{"formula": "reaction AlH(CH₃)₂ + (CH₃)₂NNH₂ → AlH(CH₃N(CH₃)NH)(CH₃) + CH₄ in the gas phase", "xc": "r2SCAN-D4//ωB97X-D3(BJ)", "remark": "the same calculation in ωB97M-V missed its lab check on activation energies", "ΔH‡(298 K) relative to separated reactants on the singlet surface [kJ/mol]": -10.5}
{"formula": "homogeneous gas-phase protolytic reaction between W(NH₂)₂F₄ and NH₃ producing W(NH₂)₃F₃ and HF", "xc": "PW6B95-D3(BJ)//ωB97X-D3(BJ)", "remark": "the same calculation in ωB97M-V missed its lab check on activation energies", "ΔH‡(298 K) relative to separated reactants on the singlet surface [kJ/mol]": 71.2}
{"formula": "abstraction Ti(CH₃)Cl₃(g) + SiCl₃(g) → Ti(CH₃)Cl₂(g) + SiCl₄(g)", "xc": "PBE0-D3(BJ)//ωB97X-D3(BJ)", "remark": "the same calculation in ωB97M-V missed its lab check on activation energies", "ΔH‡(298 K) relative to separated reactants on the doublet surface [kJ/mol]": -3.3}
{"formula": "gas-phase protolysis MoO2(acac)2 + (CH3)3CNH2 → MoO2((CH3)3CNH)(acac) + Hacac", "case": "Hacac: acetylacetone (enol), acac: acetylacetonate", "xc": "ωB97M-V//ωB97X-D3(BJ)", "remark": "this method missed its lab check on activation energies; the saddle lies below the separated products", "ΔH‡(298 K) relative to separated reactants on the singlet surface [kJ/mol]": 12.3}
{"formula": "homogeneous gas-phase protolytic reaction between MoClF₅ and HCl producing MoCl₂F₄ and HF", "xc": "PBE0-D3(BJ)//ωB97X-D3(BJ)", "remark": "the same calculation in ωB97M-V missed its lab check on activation energies", "ΔH‡(298 K) relative to separated reactants on the singlet surface [kJ/mol]": 83.6}
{"formula": "gas-phase silylation MoH2(EtCp)2 + SiH4 → MoH(EtCp)2(SiH3) + H2", "xc": "ωB97M-V//ωB97X-D3(BJ)", "remark": "not checked against measurements", "ΔH‡(298 K) relative to separated reactants on the singlet surface [kJ/mol]": 201.0}
{"formula": "gas-phase abstraction Ru(cod)(CO)3 + OH → Ru(cyclo[CH2CH2CHCHCH2CHCHCH])(CO)3 + H2O", "case": "cod: 1,5-cyclooctadiene", "xc": "r2SCAN-D4//ωB97X-D3(BJ)", "remark": "the same calculation in ωB97M-V missed its lab check on activation energies", "ΔH‡(298 K) relative to separated reactants on the doublet surface [kJ/mol]": -51.5}
{"formula": "gas-phase oxidative addition of Si₂H₆ to Mo(CH₂CHCHCH₂)₂ to form Mo(CH₂CHCHCH₂)₂(SiH₃)₂", "xc": "ωB97M-V//ωB97X-D3(BJ)", "remark": "this method missed its lab check on activation energies", "TS enthalpy relative to isolated reactants (triplet surface, T = 298 K) [kJ/mol]": 24.4}
{"formula": "homogeneous gas-phase step V(N(CH₃)₂)4 + H ⟶ H₂ + V(CH₃NCH₂)(N(CH₃)₂)3", "xc": "PW6B95-D3(BJ)//ωB97X-D3(BJ)", "remark": "the same calculation in ωB97M-V missed its lab check on activation energies", "TS enthalpy relative to isolated reactants (triplet surface, T = 298 K) [kJ/mol]": -2.9}
{"formula": "gas-phase protolysis Pt(CH3)2(cod) + (CH3)3CNH2 → Pt((CH3)3CNH)(CH3)(cod) + CH4", "case": "cod: 1,5-cyclooctadiene", "xc": "r2SCAN-D4//ωB97X-D3(BJ)", "remark": "the same calculation in ωB97M-V missed its lab check on activation energies", "ΔH‡(298 K) relative to separated reactants on the singlet surface [kJ/mol]": 145.9}
{"formula": "insertion reaction SiBr₄ + GeH₂ → GeH₂BrSiBr₃ in the gas phase", "xc": "PW6B95-D3(BJ)//ωB97X-D3(BJ)", "remark": "the same calculation in ωB97M-V missed its lab check on activation energies", "ΔH‡(298 K) relative to separated reactants on the singlet surface [kJ/mol]": -13.5}
{"formula": "homogeneous gas reaction in which SiH₃N(CH₃)₂ and SiCl(CH₃)₃ swap ligands to yield SiH₂ClN(CH₃)₂ and SiH(CH₃)₃", "xc": "r2SCAN-D4//ωB97X-D3(BJ)", "remark": "not checked against measurements", "ΔH‡(298 K) relative to separated reactants on the singlet surface [kJ/mol]": 149.0}
{"formula": "the gas-phase protolysis SiH(CH3)3 + CH3SH → SiH(CH3)2(SCH3) + CH4", "xc": "ωB97M-V//ωB97X-D3(BJ)", "remark": "this method missed its lab check on activation energies", "ΔH‡(298 K) relative to separated reactants on the singlet surface [kJ/mol]": 216.8}
{"formula": "the gas-phase oxidative addition RuCl2(CO)2 + CH3CH2I → Ru(C2H5)Cl2I(CO)2", "xc": "CCSD(T)//ωB97X-D3(BJ)", "remark": "the same calculation in ωB97M-V missed its lab check on activation energies; backside and radical paths weren't searched; its basis overbinds saddles with such heavy atoms, so the barrier is probably too low", "ΔH‡(298 K) relative to separated reactants on the singlet surface [kJ/mol]": 12.3}
{"formula": "homogeneous gas reaction in which Al(C₂H₅)(CH₃)Cl and Zn(C₂H₅)₂ swap ligands to yield Al(C₂H₅)₂Cl and Zn(C₂H₅)(CH₃)", "xc": "r2SCAN-D4//ωB97X-D3(BJ)", "remark": "not checked against measurements; the saddle lies below the separated products", "ΔH‡(298 K) relative to separated reactants on the singlet surface [kJ/mol]": -62.0}
{"formula": "gas-phase oxidative addition of SiH₂Cl₂ to IrH(CO)₃ to form IrH(SiH₂Cl)Cl(CO)₃", "xc": "r2SCAN-D4//ωB97X-D3(BJ)", "remark": "the same calculation in ωB97M-V missed its lab check on activation energies", "ΔH‡(298 K) relative to separated reactants on the singlet surface [kJ/mol]": 48.4}